First-principles data

## V3Fe3Al2 (space group R3m), neutral Fe vacancy (site 3 of 3), 32-atom cell
PBEsol results
average DOS within approximately ±0.4 eV of the Fermi level: 0.772 states/eV per atom
spin polarization near EF: -5.60 %
total spin magnetic moment of the cell: 10.07 Bohr magnetons
largest single-site spin moment (m_max): 1.403 Bohr magnetons

## AgRuO3 (space group Pmmm, #47), neutral vacancy on the silver sublattice (V_Ag), supercell size: 30 atoms
PBEsol results
average DOS within approximately ±0.4 eV of the Fermi level: 0.589 states/eV per atom